r²SCAN predicts that Fe3Si (Fm-3m) has a rms displacement along one axis at 0 K (Fe) of 0.040 Å and a rms displacement along one axis at 0 K (Si) of 0.052 Å. r²SCAN predicts that Ge3O4 (P42/mbc) has a rms displacement along one axis at 0 K (Ge) of 0.039 Å and a rms displacement along one axis at 0 K (O) of 0.055 Å.